Q: What does rigid-ion Morse (force field) give for O6SnSr2Zr (Pmm2, orthorhombic) (remark: doubtful)?
A: The average volume per atom is 14.0 Å3/atom.

Task: estimate the rSCAN result for tetragonal RhTi (+1.2% equibiaxial strain in (001)).
Answer: calculated band gap 0.00 eV
As measured, unstrained RhTi (phase not stated) has a band gap of 0 eV (a metal, no gap).

Q: What does DFT-PBEsol give for B6Sr (Pm-3m, cubic)?
A: The minimum optical phonon frequency ω_min at the Γ point (imaginary modes negative) is 160.5 1/cm.

Task: estimate the DFT-PBEsol result for InN4ScY2 (Pmmm, orthorhombic) ([100]–[010] shear strain: +6.75%).
Answer: electron effective mass 0.18 m_0

Task: estimate the DFT-PBEsol result for Hf3N5Zr2 (R-3m, rhombohedral) (pressure: 12 GPa).
Answer: average volume per atom 11.1 Å3/atom

Q: What does DFT-PBEsol give for CoNiPd (P3m1, trigonal) (+3% equibiaxial strain in (11-20))?
A: The a-axis length is 2.636 Å, the unit cell dimension c is 6.383 Å, the theoretical density is 9.931 g/cm3, the average nearest-neighbor distance ⟨dNN⟩ is 2.477 Å, the shortest Co nearest-neighbour distance is 2.446 Å and the largest Co–ligand distance in the first coordination shell is 2.697 Å.

Task: estimate the Stillinger-Weber (force field) result for Cd2S2SeZn (Imm2, orthorhombic) (+2% axial strain in the [100] direction).
Answer: average volume per atom 24.4 Å3/atom

Task: estimate the DFT-PBE result for GaIn3N4 (P3m1, trigonal) (+3.6% (10-10) biaxial strain, out-of-plane dimension fixed).
Answer: strain energy 33.75 meV/atom and average in-plane stress (tensile positive) 9.293 GPa